[PBE0-D3(BJ)//ωB97X-D3(BJ)] formation of the RuI(CO)⁺/I⁻ ion pair in electron collisions with free RuI2(CO) molecules (remark: not checked against measurements): thermochemical threshold energy at 0 K = 7.65 eV